{"formula": "GdAgOSe", "sg": "P4/nmm, #129", "xc": "hybrid DFT (HSE06)", "formation enthalpy [eV atom⁻¹]": -2.1}
{"formula": "BaMgZnGa2", "sg": "F222", "xc": "optB88-vdW", "density of electronic states g(E) within roughly 0.4 eV on either side of the Fermi level [states/eV per atom]": 0.456}
{"formula": "Cs2Rb2KCuSb2", "sg": "R-3m, #166", "case": "+2% biaxial strain parallel to (10-10), zero out-of-plane strain", "xc": "DFT (PBEsol)", "me* [m_e]": 0.18}
{"formula": "Pb3CdS4", "sg": "P4/mmm, #123", "case": "P4mm ordering", "xc": "MS0", "remark": "doubtful: it includes the strain energy of another functional's geometry", "energy relative to the P4/mmm ordering [meV atom⁻¹]": 0.003}
{"formula": "C12H20CoN2O12", "sg": "C2/m, #12", "xc": "hybrid DFT (HSE06)", "net magnetization [Bohr magnetons per atom]": 0.1}
{"formula": "HfAl2F8", "sg": "C2/m, #12", "case": "under biaxial strain of +2% in the (010) plane", "xc": "DFT (PBEsol)", "remark": "doubtful", "me* [m_e]": 8.05}
{"formula": "SiN", "sg": "Pnnm", "xc": "hybrid DFT (HSE06)", "computed bandgap energy [eV]": 2.7}
{"formula": "Mn2IrRh2PtAl2", "sg": "P-4m2, #115", "xc": "DFT (LDA)", "net magnetization [Bohr magnetons per atom]": 1.1}